DFT results

- trigonal Ga3 N1 Sb2 in P3m1, #156: PET-MAD-S 1.6 (machine-learned potential) average volume per atom 22.9 Å3/atom
- rhombohedral Au1 Bi1 S1 Se1 in R3m, #160: DFT (r2SCAN) (remark: doubtful: it includes the strain energy of another functional's geometry) formation energy from the elements -0.10 eV per atom
- monoclinic Nb1 Ta1 W2 in P2/m, #10: PET-OMat-S (machine-learned potential) average volume per atom 17.1 Å3/atom
- tetragonal Cd1 Cu1 S2 in P-4m2, #115: DFT-PBE minimum optical phonon frequency ω$_{min}$ at the Γ point (imaginary modes negative) 71.18 cm^-1
- OsSe2 in Pa-3: LAK computed E$_{gap}$ 0.35 eV
- hexagonal Ga1 In1 Se2 in P-6m2, #187: DFT (LDA) formation energy from the elements -0.52 eV per atom
- trigonal Ga1 In1 P1 Sb1 in P3m1, #156, (0001) plane strained biaxially by +2.4%: MACE-MPA-0+D3(BJ) (machine-learned potential) average volume per atom 28.2 Å3/atom
- Nb3V3As2 in R32, +1.6% uniaxial strain along [11-20]: DFT-PBE computed E$_{gap}$ 0.00 eV
- monoclinic Na2 Nb1 O6 Ta1 in Pm, #6: DFT (LDA) (remark: doubtful: it includes the strain energy of another functional's geometry) formation energy from the elements -2.97 eV per atom
- In2B4N3P3 in Amm2: PET-OMAD-S+D3(BJ) (machine-learned potential) minimum optical phonon frequency ω$_{min}$ at the Γ point (imaginary modes negative) -389.2 cm^-1
- tetragonal Cd2 S1 Se1 in P-4m2, #115, (001) plane strained biaxially by -1.5%: DFT-PBEsol computed E$_{gap}$ 0.65 eV
- tetragonal Ba1 Hf3 O9 Sr2 in P4/mmm, #123: DFT-PBEsol ρ 7.878 g/cm³, mean distance to the closest neighbouring atom 2.220 Å, lattice constant a 4.115 Å, c 12.35 Å, average Hf-site bond length (6 nearest neighbors) 2.058 Å